Simulation summary

| Crystal | System | Theory | Remark | Zinc-67 quadrupolar coupling C_Q [MHz] |
|---|---|---|---|---|
| amorphous InGaZnO4 | Zn atom (bonded to 4 O; 2.90 Å from the defect) at interstitial H (charge -1; as a hydroxyl; nearest metals Zn at 2.4 Å, Ga at 2.5 Å, Ga at 2.7 Å, Zn at 2.9 Å and Zn at 2.9 Å) | HSE06 on r2SCAN geometries | such values missed their lab check; a learned potential made the glass; it may ionize in a larger cell; metals trap two of the electrons, and in HSE06 such forms are almost never as stable as charge +1 | 27.0 |